DFT results

| Formula | Space group | System | Functional | Remark | Result |
|---|---|---|---|---|---|
| orthorhombic Hf1 Si6 V2 | C222 | - | vdW-DF | - | volume 14.6 A^3/atom |
| trigonal Ca2 F6 Mg1 | P-31m | ε_[0001] = +3%, uniaxial | HSE06+BSE | - | Eb (lowest direct exciton) 1.555 eV; E_opt (first bright exciton) 7.567 eV; real part of the complex refractive index at 589 nm with excitonic effects 1.507 |
| trigonal Cd5 Mg1 S2 Te4 | P3m1 | pressure: 1.5 GPa | HISS | - | volume 30.1 A^3/atom |
| rhombohedral Ge4 Pb1 S1 Se4 | R3m | - | HSE06 | - | calculated electronic band gap 0.79 eV |
| Cd3Zn3S2Te4 | Cm | - | r2SCAN | - | lowest Γ-point phonon frequency excluding acoustic modes (imaginary reported as negative) 23.65 cm-1 |
| monoclinic Ag2 Mg1 S1 Se3 Sn1 | Cm | - | r2SCAN+SOC | - | calculated electronic band gap 0.54 eV |
| tetragonal Hf2 Rh1 Zr1 | P4/mmm | - | r2SCAN+SOC | - | electronic DOS in a window of about ±0.2 eV centered on the Fermi energy 0.878 states/eV per atom; mean Fermi speed 3.459 10⁵ m/s |
| cubic Ni5 Ta1 | F-43m | ε_[111] = +2.4%, uniaxial | WC | - | electronic DOS in a window of about ±0.2 eV centered on the Fermi energy 0.752 states/eV per atom |
| BaSr2CaTe4 | P2/m | -0.5% biaxial strain in the (100) plane | HISS | - | calculated min. direct gap 2.617 eV |
| Cs2HgSiSe4 | I-42m | - | PBEsol | - | static dielectric constant κ 10.0 |
| orthorhombic Au1 Cd5 Pd2 | Cmmm | - | r2SCAN+SOC | - | ΔHf -0.28 eV atom⁻¹ |
| Ca2Pt2Cd | Immm | - | PET-MAD-S 1.6 (machine-learned potential) | - | volume 22.4 A^3/atom |
| cubic Hf4 N1 | Pm-3m | ε_[001] = -2.25%, uniaxial | PBEsol+SOC | - | electronic DOS in a window of about ±0.2 eV centered on the Fermi energy 0.868 states/eV per atom; strain energy 5.567 meV atom⁻¹; applied uniaxial stress (σ > 0 for tension) -4.606 GPa |
| CaV2O6 | C2/m | - | GW (G0W0@r2SCAN) | - | calculated min. direct gap 5.196 eV |
| orthorhombic Cd2 Mg1 Se6 Zn3 | Pmm2 | - | r2SCAN | - | lowest Γ-point phonon frequency excluding acoustic modes (imaginary reported as negative) 33.98 cm-1; direction-averaged lattice contribution to the thermal conductivity at 300 K 5.889 W m⁻¹ K⁻¹; orientation-averaged phonon thermal conductivity at 300 K for isotopically pure material 6.069 W m⁻¹ K⁻¹ |
| tetragonal Ag1 Ga4 In1 Se4 Te4 | P-42m | - | PBEsol | - | CBM effective mass 0.07 m0 |
| Hf5Al | Cmmm | - | r2SCAN | without LO-TO splitting | highest optical phonon frequency at Γ 250 cm-1 |
| tetragonal As1 Ge2 La1 Pt1 | I4mm | - | AM05 | - | ΔHf -0.77 eV atom⁻¹ |
| orthorhombic aluminum arsenate (AlAsO4) | Cmmm | - | PBEsol+D3 | - | calculated min. direct gap 1.377 eV |
| monoclinic P1 Sb1 Si1 Zn1 | Cc | - | PBEsol | - | directional harmonic mean hole mass ⟨1/mh*⟩⁻¹ 0.179 m0; arithmetic mean of the Voigt and Reuss shear moduli 41.79 GPa; polycrystalline Young's modulus (Hill) 105.0 GPa; highest Gamma-point phonon wavenumber of the calculated cell 457.5 cm-1; Poisson's ratio from the Hill-averaged bulk and shear moduli 0.257; longitudinal wave speed cL in a polycrystal 5.297 km/s |
| fluorite-type nickel disilicide | - | +6.75% shear deformation between [110] and [001] | HISS | - | calculated electronic band gap 0.00 eV |
| BeCd2ZnS4 | R3m | - | PBEsol | - | B0 69 GPa |
| tetragonal Ni1 Pd1 Si2 | P4/mmm | - | MS-PBEl | doubtful: it includes the strain energy of another functional's geometry | ΔHf -0.26 eV atom⁻¹ |
| MnFe3 | Pm-3n | - | r2SCAN | - | D_calc 7.397 g/cc; average distance from each atom to its closest neighbor 2.388 Å; a 4.640 Å; mean bond length at the Mn site for 12-fold coordination 2.594 Å; mean bond length at the Fe site for 12-fold coordination 2.672 Å |